First-principles data

Q: What does HSE06 on r2SCAN geometries give for an O atom (bonded to 3 In and 1 Zn; 3.33 Å from the defect) at an O vacancy (charge +2; the missing O was bonded to 2 In and 2 Zn; nearest metals Zn at 2.5 Å, Zn at 2.5 Å, In at 2.5 Å, In at 3.0 Å and Zn at 3.1 Å) in amorphous mixed oxide of indium, gallium and zinc in the atomic proportions 2:1:3 (remark: such values missed their lab check; a learned potential made the glass)?
A: The C_Q(¹⁷O) is 2.96 MHz.

Q: What does HSE06 on r2SCAN geometries give for an O atom (bonded to 1 In, 1 Ga and 2 Zn; to 2 In, 1 Ga and 1 Zn without the defect; 2.69 Å from the defect) at interstitial H (charge -1; as a hydroxyl; nearest metals Zn at 2.4 Å, Ga at 2.7 Å, In at 2.8 Å, In at 2.9 Å and Zn at 3.3 Å) in amorphous InGaZnO4 (remark: such values missed their lab check; a learned potential made the glass; metals trap two of the electrons, and in HSE06 such forms are almost never as stable as charge +1; includes a lasting rearrangement of the glass)?
A: The C_Q(¹⁷O) is -3.13 MHz.

Q: What does HSE06 on r2SCAN geometries give for an O atom (bonded to 2 Ga and 1 Zn; to 1 In, 2 Ga and 1 Zn without the defect; 3.99 Å from the defect) at interstitial H (charge +1; as a hydroxyl; nearest metals Ga at 2.2 Å, Ga at 2.5 Å, Ga at 2.7 Å, In at 2.8 Å and Ga at 3.3 Å) in amorphous In-Ga-Zn oxide (In:Ga:Zn = 2:2:1) (remark: such values missed their lab check; a learned potential made the glass)?
A: The C_Q(¹⁷O) is -4.83 MHz.

Task: estimate the LAK on r2SCAN geometries result for an O atom (bonded to 4 Zn; 4.00 Å from the defect) at interstitial H (charge -1; as a hydroxyl; nearest metals Zn at 2.5 Å, In at 2.5 Å, Zn at 2.6 Å, Zn at 2.6 Å and In at 2.7 Å) in amorphous In-Ga-Zn oxide (In:Ga:Zn = 1:1:4) (remark: such values missed their lab check; a learned potential made the glass; it may ionize in a larger cell; metals trap two of the electrons, and in HSE06 such forms are almost never as stable as charge +1; includes a lasting rearrangement of the glass; the sign means little, as η is near 1).
Answer: C_Q(¹⁷O) -2.24 MHz

Q: What does r2SCAN with semicore states give for an O atom (bonded to 3 Ga at 1.86 to 1.91 Å) (the lower in coupling of 2 such) in gallium zinc oxide (amorphous, 2 Ga per 1 Zn) (defect-free, quenched sample 2) (remark: such values missed their lab check; a learned potential made the glass)?
A: The C_Q(¹⁷O) is 5.30 MHz.

Task: estimate the HSE06 on r2SCAN geometries result for an O atom (bonded to 2 In and 2 Zn; 3.45 Å from the defect) at an O vacancy holding one H (charge -1; as H on metal; the missing O was bonded to 1 Ga and 2 Zn; nearest metals In at 1.6 Å, In at 1.8 Å, Zn at 1.9 Å, Zn at 3.5 Å and In at 3.6 Å) in amorphous In-Ga-Zn oxide (In:Ga:Zn = 5:1:3) (remark: such values missed their lab check; a learned potential made the glass; it may ionize in a larger cell; metals trap two of the electrons, and in HSE06 such forms are almost never as stable as charge +1).
Answer: C_Q(¹⁷O) -2.60 MHz

Task: estimate the HSE06 on r2SCAN geometries result for an O atom (bonded to 3 Ga at 1.85 to 1.90 Å) (the higher in coupling of 2 such) in am-Ga₂O₃ (defect-free, quenched sample 1) (remark: such values missed their lab check; a learned potential made the glass).
Answer: C_Q(¹⁷O) 5.54 MHz

Task: estimate the HSE06 on r2SCAN geometries result for an O atom (bonded to 2 In and 1 Zn; to 2 In and 2 Zn without the defect; 1.64 Å from the defect) at interstitial H (charge -1; as a hydroxyl; nearest metals In at 2.5 Å, In at 2.6 Å, Zn at 2.6 Å, Zn at 2.8 Å and In at 2.9 Å) in amorphous mixed oxide of indium, gallium and zinc in the atomic proportions 1:1:2 (remark: such values missed their lab check; a learned potential made the glass; metals trap two of the electrons, and in HSE06 such forms are almost never as stable as charge +1).
Answer: C_Q(¹⁷O) -3.55 MHz

Task: estimate the LAK on r2SCAN geometries result for an O atom (bonded to 3 In and 1 Zn at 2.02 to 2.26 Å) (the 2nd highest in coupling of 3 such) in amorphous mixed oxide of indium, gallium and zinc in the atomic proportions 3:1:2 (defect-free, quenched sample 4) (remark: such values missed their lab check; a learned potential made the glass).
Answer: C_Q(¹⁷O) 1.09 MHz

Q: What does r2SCAN give for an O atom (bonded to 1 Ga and 3 Zn; 2.46 Å from the defect) at an O vacancy holding one H (charge -1; as H on metal; the missing O was bonded to 2 Ga and 2 Zn; nearest metals Ga at 1.3 Å, Zn at 1.8 Å, Zn at 2.0 Å, Zn at 3.1 Å and Ga at 3.6 Å) in amorphous mixed oxide of indium, gallium and zinc in the atomic proportions 1:3:6 (remark: such values missed their lab check; a learned potential made the glass; metals trap two of the electrons, and in HSE06 such forms are almost never as stable as charge +1; includes a lasting rearrangement of the glass)?
A: The C_Q(¹⁷O) is 1.12 MHz and the quadrupolar asymmetry parameter ηQ is 0.53.

Q: What does LAK on r2SCAN geometries give for an O atom (bonded to 1 In, 1 Ga and 1 Zn at 1.84 to 2.22 Å) in amorphous mixed oxide of indium, gallium and zinc in the atomic proportions 1:3:2 (defect-free, quenched sample 3) (remark: such values missed their lab check; a learned potential made the glass)?
A: The C_Q(¹⁷O) is 4.66 MHz.

Task: estimate the r2SCAN result for an O atom (bonded to 3 In; 3.39 Å from the defect) at an O vacancy (charge +2; the missing O was bonded to 4 In; nearest metals In at 2.1 Å, In at 2.4 Å, In at 2.6 Å, In at 2.6 Å and Zn at 3.4 Å) in amorphous In-Ga-Zn oxide (In:Ga:Zn = 10:1:1) (remark: such values missed their lab check; a learned potential made the glass).
Answer: C_Q(¹⁷O) 4.48 MHz and quadrupolar asymmetry parameter ηQ 0.43